Q: What does r²SCAN give for polar orthorhombic (Pca21) ZrO2 with Sr on 6.25% of the cation sites and compensating vacancies on 3.12% of the O sites (stress-free, one quasi-random Zr30Sr2O62 cell) (remark: not checked against measurements)?
A: The ε∞ (mean) is 4.90.

Task: estimate the LDA result for vacancy-compensated Cd-doped ZrO2 (monoclinic, P21/c) with 9.38% Cd on cation sites and 4.69% vacancies on O sites (stress-free, one quasi-random Zr29Cd3O61 cell) (remark: not checked against measurements).
Answer: ε∞ (mean) 5.19

Q: What does GGA-PBEsol give for C-doped polar orthorhombic Hf0.5Zr0.5O2 (Pca2₁) with C on 12.5% of cation sites (stress-free, one quasi-random Hf14Zr14C4O64 cell) (remark: not checked against measurements)?
A: The ε∞ (mean) is 4.96.

Task: estimate the HSE06 result for vacancy-compensated Sr-doped HfO2 (monoclinic, P21/c) with 3.12% Sr on cation sites and 1.56% vacancies on O sites (stress-free, one quasi-random Hf31SrO63 cell) (remark: not checked against measurements).
Answer: ε∞ (mean) 4.22

Q: What does r2SCAN+rVV10 give for tetragonal (P42/nmc) HfO2 with Y on 6.25% of the cation sites and Ta on 6.25% of the cation sites (clamped to the polar phase's (001) plane at 0% biaxial strain, in its own lowest orientation, one quasi-random Hf28Y2Ta2O64 cell) (remark: not checked against measurements; the tetragonal cell is distorted, and is tetragonal only on average)?
A: The ε∞ (mean) is 4.73.

Q: What does r²SCAN give for Gd-doped tetragonal (P42/nmc) ZrO2 with Gd on 6.25% of cation sites and compensating vacancies on 1.56% of O sites (clamped to the polar phase's (111) plane at -1% biaxial strain, in its own lowest orientation, one quasi-random Zr30Gd2O63 cell) (remark: not checked against measurements)?
A: The ε∞ (mean) is 5.02.

Q: What does LDA give for tetragonal (P42/nmc) Hf0.5Zr0.5O2 with Ga on 6.25% of the cation sites and F on 3.12% of the anion sites (stress-free, one quasi-random Hf15Zr15Ga2O62F2 cell) (remark: not checked against measurements; the cell is held, and may deform if free)?
A: The ε∞ (mean) is 5.24.

Q: What does GGA-PBEsol give for polar orthorhombic (space group No. 29) HfO2 co-substituted with Al (12.5% of cation sites) and Ti (6.25% of cation sites) plus compensating O-site vacancies (3.12% of O sites) (stress-free, one quasi-random Hf26Al4Ti2O62 cell) (remark: not checked against measurements; the polar phase is strongly distorted)?
A: The ε∞ (mean) is 5.02.

Task: estimate the LDA result for La,Al-codoped t-Hf0.5Zr0.5O2 (P42/nmc) with 3.12% La and 3.12% Al on the cation sublattice and 1.56% of O sites vacant for charge compensation (stress-free, one quasi-random Hf15Zr15LaAlO63 cell) (remark: not checked against measurements; the tetragonal cell is distorted, and is tetragonal only on average; the cell is held, and may deform if free).
Answer: ε∞ (mean) 5.33

Task: estimate the GGA-PBEsol result for Gd-doped tetragonal (P42/nmc) HfO2 with Gd on 12.5% of cation sites and compensating vacancies on 3.12% of O sites (clamped to the polar phase's (111) plane at +2% biaxial strain, in its own lowest orientation, one quasi-random Hf28Gd4O62 cell) (remark: not checked against measurements; the tetragonal cell is distorted, and is tetragonal only on average).
Answer: ε∞ (mean) 5.02

Task: estimate the HSE06 result for m-phase HfO2 (P21/c) containing silicon at 3.12% and titanium at 3.12% of all cations (stress-free, one quasi-random Hf30SiTiO64 cell) (remark: not checked against measurements).
Answer: ε∞ (mean) 4.27

Q: What does LDA give for Ba-doped tetragonal (P42/nmc) Hf0.5Zr0.5O2 with Ba on 3.12% of cation sites and compensating vacancies on 1.56% of O sites (clamped to the polar phase's (001) plane at +3% biaxial strain, in its own lowest orientation, one quasi-random Zr16Hf15BaO63 cell) (remark: not checked against measurements; the tetragonal cell is distorted, and is tetragonal only on average)?
A: The ε∞ (mean) is 5.20.

Task: estimate the r2SCAN+rVV10 result for P21/c HfO2 co-doped with 6.25% La and 6.25% Gd on the cation sublattice, charge-compensated by vacancies on 3.12% of O sites (stress-free, one quasi-random Hf28La2Gd2O62 cell) (remark: not checked against measurements).
Answer: ε∞ (mean) 4.54

Task: estimate the r²SCAN result for a tetragonal (P42/nmc) HfO2 supercell with 6.25 Sr atoms per 100 cation sites and 3.12 compensating vacancies per 100 O sites, with the dopants filling consecutive cation planes stacked along [001] of the polar phase (stress-free, Hf30Sr2O62 cell) (remark: not checked against measurements; the tetragonal cell is distorted, and is tetragonal only on average).
Answer: ε∞ (mean) 4.61

Q: What does r2SCAN+rVV10 give for Fe-doped tetragonal (P42/nmc) ZrO2 with Fe on 18.8% of cation sites and compensating vacancies on 4.69% of O sites (stress-free, one quasi-random Zr26Fe6O61 cell) (remark: not checked against measurements; the tetragonal cell is distorted, and is tetragonal only on average)?
A: The ε∞ (mean) is 5.30.

Q: What does r2SCAN+rVV10 give for monoclinic HfO2 (P21/c) containing V substituents at 12.5% of cation sites, with charge neutrality kept by cation vacancies at 3.12% of cation sites (stress-free, one quasi-random Hf27V4O64 cell) (remark: not checked against measurements)?
A: The ε∞ (mean) is 4.86.

Task: estimate the r²SCAN result for Sr-doped tetragonal (P42/nmc) Hf0.5Zr0.5O2 with Sr on 3.12% of cation sites and compensating vacancies on 1.56% of O sites (clamped to the polar phase's (001) plane at -3% biaxial strain, in its own lowest orientation, one quasi-random Zr16Hf15SrO63 cell) (remark: not checked against measurements; the tetragonal cell is distorted, and is tetragonal only on average; the atoms moved further after the cell was relaxed, which leaves some stress).
Answer: ε∞ (mean) 4.83

Task: estimate the r2SCAN+rVV10 result for La-doped tetragonal (P42/nmc) HfO2 with La on 6.25% of cation sites and compensating vacancies on 1.56% of O sites (clamped to the polar phase's (111) plane at +2% biaxial strain, in its own lowest orientation, one quasi-random Hf30La2O63 cell) (remark: not checked against measurements; the tetragonal cell is distorted, and is tetragonal only on average).
Answer: ε∞ (mean) 4.67

Task: estimate the GGA-PBEsol result for m-phase HfO2 (P21/c) containing indium at 3.12% and tantalum at 3.12% of all cations (stress-free, one quasi-random Hf30InTaO64 cell) (remark: not checked against measurements).
Answer: ε∞ (mean) 4.98

Task: estimate the r2SCAN+rVV10 result for vacancy-compensated Sm-doped ZrO2 (monoclinic, P21/c) with 18.8% Sm on cation sites and 4.69% vacancies on O sites (stress-free, one quasi-random Zr26Sm6O61 cell) (remark: not checked against measurements).
Answer: ε∞ (mean) 4.69

Task: estimate the GGA-PBEsol result for monoclinic (P21/c) HfO2 with Mn on 3.12% of the cation sites and compensating vacancies on 1.56% of the O sites (stress-free, one quasi-random Hf31MnO63 cell) (remark: not checked against measurements).
Answer: ε∞ (mean) 4.95

Q: What does r2SCAN+rVV10 give for cerium-doped tetragonal HfO2 (P42/nmc) at 12.5% cation substitution, dopants stacked in consecutive adjacent cation planes normal to the polar structure's c axis (stress-free, Hf28Ce4O64 cell) (remark: not checked against measurements; the tetragonal cell is distorted, and is tetragonal only on average)?
A: The ε∞ (mean) is 5.08.

Q: What does GGA-PBEsol give for tetragonal (P42/nmc) Hf0.5Zr0.5O2 with Ga on 6.25% of the cation sites and compensating vacancies on 1.56% of the O sites (clamped to the polar phase's (111) plane at -1% biaxial strain, in its own lowest orientation, one quasi-random Hf15Zr15Ga2O63 cell) (remark: not checked against measurements; the tetragonal cell is distorted, and is tetragonal only on average)?
A: The ε∞ (mean) is 5.28.

Q: What does LDA give for polar orthorhombic Hf0.5Zr0.5O2 (space group 29) with cation-site Ca at 6.25% and compensating O vacancies on 3.12% of the O sublattice (stress-free, one quasi-random Hf15Zr15Ca2O62 cell) (remark: not checked against measurements)?
A: The ε∞ (mean) is 5.18.